DFT results

a 6-atom Mg cluster on bare InP(110), lowest form found, unreacted with the surface by DFT (PBEsol) (remark: the same calculation in r2SCAN+rVV10 missed its lab check; the intact adatom is only metastable; a larger cell may hold a lower, longer shape; the flat form isn't level) => binding energy per atom relative to isolated adatoms (positive = bound) 0.00 eV, binding energy of one atom to the rest of the adsorbed cluster, relative to an isolated adatom (positive if bound) 0.17 eV
surface reaction CoH(PF3)3_ads → CoH(PF3)2_ads + PF3_ads over Co(0001) by RPBE//rev-vdW-DF2 (remark: this method puts whole depositions too far uphill) => reaction energy relative to isolated adsorbed species, without coadsorbate interactions -0.16 eV
amorphous Si3N4 surface terminated with 4.3 NH2 and 4.3 NH per nm², etch step (*N)2SiF2 + HF(g) → (*N)SiF3 + *NH (HF breaking the Si-N back bond, with a neighbouring group of the surface as the proton's relay; once the site has reacted with 1 HF), Si center, neighbors before reaction F (1.59 Å), F (1.61 Å), N (1.73 Å) and N (1.75 Å), scission of the 1.73 Å bond, 1.16 nm² cell by rev-vdW-DF2//r²SCAN+rVV10 (remark: not checked against measurements; one patch of a glass that a learned potential made; one site of one small amorphous model; other bonds change too; the surface is metastable, as it has a lower form) => reaction energy at the most favourable site found (product relative to separated reactants) -1.27 eV
galena (PbS), B replacing Pb, using elemental reference phases for the atomic chemical potentials by HSE06 hybrid DFT (remark: not checked against measurements) => defect formation enthalpy with the Fermi energy at midgap 1.05 eV, most stable charge state with the Fermi level at midgap 1 e, defect formation energy of the +1 charge state for E_F at the valence band edge 0.65 eV
C-site vacancy in the interface region of SiO2 on a 4H-SiC(1-100) substrate, on the 4H-SiC side, 3.8 Å from interface 2, site with 4 Si nearest neighbors by HSE06 hybrid DFT (remark: one site in one model) => total spin moment in charge state 0 0.00 μB, closest Si–Si distance across the vacancy at charge 0 2.69 angstrom
GaAs, Nb replacing Ga, M_tot = 1 μ_B at q = +1, M_tot = 2 μ_B at q = 0 by HSE06 + one-dimensional multiphonon theory (remark: other routes probably dominate; such values missed their lab check badly, and real capture can be far faster) => hole capture cross-section σ_p at room temperature via direct multiphonon emission, defect charge q = 0 before capture 2e-18 cm², hole capture cross-section σ_p at 150 K via direct multiphonon emission, defect charge q = 0 before capture 1.1e-18 cm², hole capture cross-section σ_p at 450 K via direct multiphonon emission, defect charge q = 0 before capture 2.6e-18 cm², direct multiphonon hole capture coefficient at room temperature for the defect in charge state 0 3e-11 cm³/s, E_a(σ_p) near 300 K, q = 0 before capture 0.02 eV
bare TiN(100) surface, surface Ti atom (bonded to 5 N, and to Cl of the adsorbate; 0.1 Å below the adsorbate-free surface's top heavy atom; one of 5 alike) beside the adsorbed product of the step SiCl3* → SiCl2* + Cl* (earlier: Si2Cl6 dissociates at its bond to SiCl3; SiCl3 = trichlorosilyl), surface coverage 0.86 nm⁻² by PBEsol ΔSCF on r²SCAN+rVV10 geometries (remark: its lab check passed, but had no case like this; the program warned about the relaxation's electronic state; its calibration, in a metal, may not carry over; the product may have lower forms) => Ti 2p3/2 BE (vs. E_F, one-point calibration to experiment) 454.88 eV
an As vacancy with added F near the interface of Al2O3 on cation-terminated In0.5Ga0.5As(001), 4.9 Å into the In0.5Ga0.5As from interface 1, the upper cation-terminated (001) face of In0.5Ga0.5As against Al2O3 by r2SCAN meta-GGA (remark: one site in one model; includes a wider rearrangement of the stack; the same calculation in HSE06 missed its lab check) => E(+2/0) − E_V, with E_V of In0.5Ga0.5As 0.16 eV
diamond-cubic Ge (Fd-3m), C on Ge's site next to Sn on Ge's site, at the measured lattice, charge 0, C3v symmetry, atom: the defect's C, with 3 Ge and 1 Sn as neighbours by r2SCAN meta-GGA => on-site IFC along the stiffest principal axis (rest of the lattice fixed) 11.5 eV/Å², middle eigenvalue of the on-site force-constant matrix with all other atoms held fixed 11.5 eV/Å², on-site force constant along the softest direction (all other atoms fixed) 11.3 eV/Å²
O diffusion toward the bulk at the Sc-terminated ScSi(010) surface, axes c < a < b, 5.2×10¹⁴ O atoms/cm² adlayer (3 per cell), weakest-bound atom, others on the surface, most stable surface site → most stable site ≤ 2.15 Å deep by rev-vdW-DF2 (remark: not checked against measurements) => overall classical barrier height (ZPE excluded) 0.92 eV, ZPE(TS) − ZPE(IS) -0.02 eV, prefactor of the rate constant at 300 °C 6e+12 s⁻¹
alpha-quartz SiO2 (P3221, trigonal), S–vacancy defect pair (S_O–V_Si), charge -1, spin 1/2, about C1 symmetry, nucleus: S with 1 O at 1.63 Å and 1 Si at 2.26 Å, part of the defect and with the most spin by DD-PBE0 on HSE06 geometries (remark: this charge is never the stable one; the isotropic part lacks core polarization) => A_iso(³³S) 93.2 MHz, uniaxial hyperfine constant (A∥ − a)/2 of sulfur-33 67.2 MHz
transition state of nitrogen in-diffusion at the Co–Si-terminated CoSi(100) surface, N coverage 5.1 nm⁻² (4 per cell), least strongly bound atom between its lowest-energy surface and subsurface (depth ≤ 2.15 Å) sites, others stay on the surface by rev-vdW-DF2 (remark: the saddle leads to a state with a displaced host atom) => lower transverse-mode frequency of nitrogen in the rigid-lattice approximation 242 cm⁻¹, higher of the two N vibrational frequencies perpendicular to the path (host atoms fixed) 769 cm⁻¹
a shorted capacitor of polar (Pca21) ZrO2 (001) between Ti-ended TiN(111) electrodes, 8 cation planes thick, rock-salt TiN strained to fit the film, abrupt single-domain model, polarization counted from cubic fluorite, with 1/2 O removed for each outermost cation at its top interface by TASK on r²SCAN+rVV10 geometries (remark: not checked against measurements; a band edge is near the Fermi level in r2SCAN+rVV10, so carriers may spill into the film; electrons in the film probably pin an interface's barrier) => average electron barrier of the two contacts, poled up minus poled down -0.27 eV
fluorinated monoclinic HfO2(-111) (restructured, F-bearing) after a surface uptake of 0.8 HF nm⁻², reaction HF(g) → HF(surface, split or whole), surface area of 1.31 nm² per cell by HSE06//r²SCAN+rVV10 (remark: not checked against measurements; a rebuilt layer, which a real surface needn't reach) => integral reaction energy at this coverage, averaged from zero coverage -0.90 eV
amorphous In-Ga-Zn-O (In:Ga:Zn = 10:1:1), O atom (bonded to 4 In at 2.11 to 2.18 Å), pristine structure from quench run 6 by HSE06 on r²SCAN geometries (remark: such values missed their lab check; a learned potential made the glass) => ¹⁷O NMR quadrupolar coupling parameter C_Q 2.08 MHz
SiMe3(NHSiMe3) adsorbed on hydroxylated bixbyite In2O3(111), with 3.4 bridging OH per nm², coverage 0.56 per nm², intact by r²SCAN+rVV10 (remark: not checked against measurements) => adsorption energy, defined as E(adsorbate/surface) − E(surface) − E(free adsorbate) -1.02 eV
amorphous Si2N2O with 1.7 NH2, 3.4 OH and 3.4 NH per nm², etch step (*NH)2(*O)SiF + HF(g) + HF(g) → (*NH)(*O)SiF2 + *NH2 + HF(g) (HF breaking the Si-N back bond, with a second HF as the proton's relay), at the Si that starts bonded to F at 1.59, O at 1.64, N at 1.69 and N at 1.71 Å, whose 1.71 Å bond breaks, 1.18 nm² cell by RPBE//r²SCAN+rVV10 (remark: r2SCAN+rVV10 missed its lab check on barriers; a higher saddle may lie on the way; its edge-sharing tetrahedra may be unusually reactive; one patch of a glass that a learned potential made; one site of one small amorphous model; the saddle covers only a later part of the step; the saddle covers only part of the step; the surface is metastable, as it has a lower form) => E_TS (relative to separated reactants) -0.04 eV, E_a,rev (from adsorbed products) 0.84 eV
Al2Pt (Fm-3m, cubic), vacancy-mediated Os diffusion, at an Al lattice site with a paired Al vacancy, rich limits bounded by the pure elements or by spontaneously forming vacancies, no competing compounds included by optB86b-vdW on r²SCAN geometries (remark: the same calculation in r2SCAN missed its lab check; diffusion in real samples may be far faster) => activation energy of diffusion with equilibrium vacancies, Pt-rich 2.56 eV, activation energy of diffusion with equilibrium vacancies, Al-rich 3.88 eV
bare AlN(10-10) surface, Si atom (in Cl4Si2; bonded to 2 Cl and Si, and to N of the surface; one of 2 alike) of reacted Si2Cl6 (split into Cl4Si2 (on Al and N) and 2 × Cl (on Al)), surface coverage 1.08 nm⁻² by r²SCAN ΔSCF on r²SCAN+rVV10 geometries (remark: not checked against measurements; other products may be lower) => Si 2p3/2 BE shift (reference: Si attached to Si and 3 Cl in Si2Cl6 vapor) -1.65 eV, initial-state Si 2p3/2 CLS vs. Si with 3 Cl and one Si as nearest neighbors in Si2Cl6 vapor -0.38 eV, core-hole screening contribution to the Si 2p3/2 binding energy shift with respect to Si bound to 3 Cl and another Si in gaseous Si2Cl6 -1.27 eV
ZrHfO4 (Pc, monoclinic), N–Sc defect pair (N_O–Sc_Hf), polar orthorhombic phase, Hf and Zr in alternate (001) planes, charge +3, spin 1/2, on the O site with 2 Hf and 1 Zr at a mean 2.11 Å, about C1 symmetry, nucleus: Hf with 6 O at 2.05 to 2.23 Å and 1 N at 2.30 Å, 2.3 Å from the atom with the most spin by DD-PBE0 on HSE06 geometries => net unpaired spin inside the atomic Voronoi polyhedron 0.003 electrons
parallel (P) GaSe-type AlSe on HfSe2, stacked AbC AbbA from bottom to top, stacking order: bottom → top, anions: uppercase, in-plane lattices: strained to match by rev-vdW-DF2 with spin-orbit coupling (remark: not checked against measurements) => E_VBM(Γ) − E_vac (top side) -5.423 eV, contribution of layer 1 from the bottom to the valence band maximum 100 %, contribution of layer 2 from the bottom to the valence band maximum 0.00 %, M-valley conduction band edge E_c relative to the vacuum level on the upper side -5.080 eV, layer 1 contribution to the CBM (layers counted from the bottom) 99 %, layer 2 contribution to the CBM (layers counted from the bottom) 1 %
tetragonal (P42/nmc) HfO2 with Ca on 3.12% of the cation sites and W on 3.12% of the cation sites, stress-free, one quasi-random Hf30CaWO64 cell by r²SCAN+rVV10 (remark: the tetragonal cell is distorted, and is tetragonal only on average) => mean Z* of Ca 2.52 e, mean Z* of Hf 5.27 e, mean Z* of W 6.24 e, mean Z* of O -2.61 e
a-In-Zn-O (cation ratio In:Zn = 5:1), O atom (of those within 4 Å) whose 1s level changes most at an O vacancy holding one H (charge -1; with two electrons trapped on metals) by r2SCAN meta-GGA (remark: such values missed their lab check; a learned potential made the glass; most sites may ionize in a larger cell; some sites aren't minima in HSE06; most sites are probably less stable than at charge +1) => average absolute ¹⁷O quadrupole coupling constant C_Q for 13 sites 3.06 MHz, minimum magnitude of the ¹⁷O quadrupolar coupling constant C_Q over 13 sites 0.80 MHz, greatest magnitude of C_Q = e²qQ/h for ¹⁷O among 13 sites 5.44 MHz, standard deviation (1σ) of the magnitude of the ¹⁷O quadrupolar coupling constant C_Q over 13 sites 1.22 MHz, average absolute quadrupolar coupling constant C_Q of O-17, 4 sites bonded to 3 In 3.85 MHz, average absolute quadrupolar coupling constant C_Q of O-17, 7 sites bonded to 4 In 2.57 MHz
amorphous In-Ga-Zn-O (In:Ga:Zn = 3:1:1), In atom (bonded to 5 O; to 6 O without the defect; 2.24 Å from the defect) at an O vacancy with one H 2.9 Å away (charge -1; as H on metal; the missing O was bonded to 2 In, 1 Ga and 1 Zn; the metals nearest to the vacant site are Ga at 1.4 Å, In at 2.0 Å, In at 2.2 Å, Zn at 2.4 Å and Ga at 3.2 Å) by r2SCAN meta-GGA (remark: such values missed their lab check, which had only other elements; a learned potential made the glass; the structure isn't a minimum in HSE06; it may ionize in a larger cell; metals trap two of the electrons, and in HSE06 such forms are almost never as stable as charge +1) => nuclear quadrupole interaction constant C_Q(¹¹⁵In) -231 MHz, asymmetry parameter η of the electric field gradient tensor 0.61
GaN, S–vacancy defect pair (S_N–V_Ga), charge -2, Cs symmetry, local vibrational mode: the 3rd highest of 4, in a phonon gap by r2SCAN meta-GGA => kinetic energy distribution (KED) fraction for the S atom in the defect 0.32, fractional contribution of a nearby nitrogen atom to the kinetic energy of the mode (greater of 2 such contributions) 0.14, kinetic energy fraction of the mode localized on the larger contributor of the 2 Ga neighbors at 2.24 Å from the defect S 0.08, modal KE fraction (nearby N, lower value of 2) 0.07, squared amplitude of the normalized mass-weighted eigenvector on a Ga atom close to the defect 0.06, fraction of the mode's kinetic energy on a Ga atom 2.24 Å from the defect's S atom (smaller fraction of 2 such atoms) 0.04
atomic carbon on Ru(10-11), most favorable site, 1.5 C atoms nm⁻² by rev-vdW-DF2 => maximum host-atom displacement 0.09 angstrom, host deformation energy 0.17 eV
SiH3Cl adsorbed on Ni-terminated δ-Ni2Si(100) (axes b < a < c) precovered with 2.9 CH2CHCH2 per nm², 1.05 nm² cell by optB88-vdW//rev-vdW-DF2 (remark: the same calculation in rev-vdW-DF2 missed its lab check on clean surfaces; the layer rearranges into a higher form than its reference, and a lower one may exist) => energy of adsorption (negative = exothermic) -1.08 eV
V_Si near the SiO2/Si0.5Ge0.5(001) interface (Si0.5Ge0.5 pseudomorphic to Si), in the Si0.5Ge0.5, 2.2 Å away from interface 1, site bonded to 2 germanium and 2 silicon atoms by HISS (remark: one site in one model; not converged with the cell's size; the same calculation in HSE06 missed its lab check) => U_eff (q = -1) 0.49 eV
Ir(111) surface with a 1/4 ML (2×2) oxygen overlayer in fcc hollow sites, C atom (bonded to 3 H and C; C-C 1.53 Å) of intact adsorbed tBuNH2, surface coverage 0.98 nm⁻² by r²SCAN+rVV10 => bond distance R(C–H) 1.09 angstrom, Δz above the uppermost heavy atom of the adsorbate-free surface 3.4 angstrom
TiSi (Pnma, orthorhombic), I hopping between interstitial positions, I on the Si site with that atom kicked out in the ground state, along the fastest diffusion direction, [100], HI and H2 at 1 bar each, assuming a dilute solution and no compound formation by PBEsol + harmonic transition-state theory on rescaled r²SCAN geometries and vibrations (remark: not checked against measurements; the lowest interstitial has a host atom off its site, which may take a high barrier to reach; in the undisturbed crystal it would dissolve less, bind to vacancies much more strongly and perhaps move faster; the small cell strains the interstitial, raising its energy; the small cell strains the saddle, raising its energy; one saddle of the network is mostly a move of host atoms, with an assumed prefactor) => log10 permeability in atoms/(m·s) at 100 °C -112.6, log10 permeability in atoms/(m·s) at 400 °C -54.8, log10 permeability in atoms/(m·s) at 800 °C -28.0
gas-phase abstraction channel Cu(iPr-amd) + O → Cu(CH3CH(CH3)NC(CH3)NC(CH3)CH3) + OH, iPr-amd: N,N'-diisopropylacetamidinate by PBE0-D3(BJ)//ωB97X-D3(BJ) (remark: the same calculation in ωB97M-V missed its lab check on transition metals' reaction enthalpies) => H(products) − H(reactants) at 298 K -106.3 kJ/mol
hydroxylated α-Al2O3(0001) with a bridging OH density of 15.3 nm⁻², band of the umbrella of CH3 bonded to Si (3 modes per cell) at the reacting site before the step O-SiMe3* + TiCl4 → O-TiCl3* + SiMe3Cl (earlier: SiMe3(NMe2) binds at O-H and loses NMe2 as HNMe2), in-plane cell area of 1.4 nm² by rev-vdW-DF2 (remark: such values missed their lab check in r2SCAN+rVV10) => intensity-weighted mean harmonic frequency 1217 cm⁻¹